{"formula": "LaOs2Si2", "sg": "I4/mmm", "case": "(001) surface", "xc": "PET-MAD, on structures that it relaxed and DFT didn't", "remark": "on (001), with the saddle 0.45 eV below the gas", "energy barrier for dissociating gaseous H₂O on the surface from a machine learning force field (MLFF), with structures optimised by the same model [eV]": 0.00}